Simulation summary

Cu3TiO4 (P21/c); r²SCAN+U; electron mass (at 10° from c) 3.7 m_e; electron mass (along b) 8.8 m_e; electron mass (at 10° from the normal to the bc plane) 31 m_e
weberite-type F$_7$MgNa$_2$Sc; r2SCAN; electron mass (along b) 2.0 m_e; electron mass (along a) 2.3 m_e; electron mass (along c) 2.6 m_e
B$_{10}$Ba$_2$O$_{17}$ (No. 2); r2SCAN; electron mass (at 22° from [110]) 0.64 m_e; electron mass (at 15° from [10−1]) 0.74 m_e; electron mass (at 18° from [1−11]) 0.92 m_e
Ca$_2$K$_3$NpO$_6$ (No. 12); r2SCAN; electron mass (along a) 7.2 m_e; electron mass (along b) 9.8 m_e
Cl$_4$Pu (No. 65); r²SCAN+rVV10; electron mass (along a) 2.5 m_e; electron mass (along c) 4.0 m_e; electron mass (along b) 11 m_e
Ca$_2$MoO$_6$Zr (No. 2); r²SCAN+U; electron mass (at 4° from [110]) 0.58 m_e; electron mass (at 4° from [1−10]) 0.66 m_e
IrO$_2$Rb$_3$ (No. 58); r²SCAN+rVV10; electron mass (along b) 4.2 m_e; electron mass (along c) 35 m_e; electron mass (along a) 38 m_e
Ca$_3$Se$_2$Te (No. 71); r²SCAN+rVV10; electron mass (along b) 0.35 m_e; electron mass (along a) 0.41 m_e; electron mass (along c) 0.43 m_e
Br$_6$CuRhTl (No. 5); r²SCAN+rVV10; electron mass (at 19° from [101]) 5.2 m_e; electron mass (at 23° from a) 11 m_e; electron mass (along b) 16 m_e
Cl$_3$RbV (No. 194); r²SCAN+U+rVV10; electron mass (in the ab plane) 5.2 m_e; electron mass (along c) 8.6 m_e
FIrSe$_2$ (No. 156); r²SCAN+rVV10; electron mass (in the ab plane) 0.77 m_e; electron mass (along c) 1.0 m_e
Ag$_2$Bi$_2$NaRb$_3$ (No. 6); r²SCAN+rVV10; electron mass (along b) 0.19 m_e; electron mass (at 4° from [101]) 0.20 m_e; electron mass (at 2° from [10−1]) 0.28 m_e
YBeF5 (C2/c); r2SCAN; electron mass (at 13° from the normal to the ab plane) 0.64 m_e; electron mass (across that direction) 0.65 m_e
Cs2Li2ThSe4 (C2/m); r²SCAN+rVV10; electron mass (along b) 0.50 m_e; electron mass (along c) 0.62 m_e; electron mass (normal to the bc plane) 26 m_e
As$_2$InO$_8$Sc (No. 119); r2SCAN; electron mass (in the ab plane) 0.40 m_e; electron mass (along c) 0.35 m_e
V3Sb(PO4)4 (Pm); r²SCAN+U; electron mass (along b) 2.3 m_e; electron mass (along a) 48 m_e
K$_3$O$_3$PS (No. 11); r2SCAN; electron mass (at 14° from [10−1]) 0.42 m_e; electron mass (along b) 0.46 m_e; electron mass (at 3° from [101]) 0.49 m_e
LiNbO3-type GeO$_3$Zn (No. 161); r2SCAN; electron mass (in the ab plane) 0.27 m_e; electron mass (along c) 0.26 m_e
Au$_2$CdF$_{12}$ (No. 15); r2SCAN; electron mass (at 8° from a) 4.2 m_e; electron mass (at 8° from the normal to the ab plane) 8.8 m_e; electron mass (along b) 20 m_e
Rb2KSbS4 (I-42m); r²SCAN+rVV10; electron mass (in the ab plane) 0.72 m_e; electron mass (along c) 0.68 m_e
F$_9$Hg$_2$K$_3$Zn (No. 164); r2SCAN; electron mass (in the ab plane) 0.43 m_e; electron mass (along c) 0.47 m_e
Br$_2$ORu (No. 71); r²SCAN+rVV10; electron mass (along a) 0.19 m_e; electron mass (along b) 3.3 m_e; electron mass (along c) 18 m_e
AuF$_6$Pd (No. 14); r2SCAN; electron mass (along a) 2.7 m_e; electron mass (along b) 2.8 m_e
Ag$_2$Cl$_8$NpSr (No. 2); r²SCAN+rVV10; electron mass (at 6° from c) 12 m_e